2H-tungsten telluride (space group P63/mmc, hexagonal) was studied in SCAN, where its hole mass (harmonic mean over directions) equals 0.439 m_e.
Within revPBE, YScAl2O6 (space group R32, rhombohedral) is found to have a hole mass (harmonic mean over directions) of 0.956 m_e.
ordered Mg0.2Cd0.8S0.2Se0.8 (space group Imm2, orthorhombic) was studied in PBE+D4, where its hole mass (harmonic mean over directions) equals 0.256 m_e.
Within LDA, Si3Ge2Sn (space group Imm2, orthorhombic) (remark: doubtful: the gap is so narrow that the bands may be inverted) is found to have a hole mass (harmonic mean over directions) of 0.115 m_e.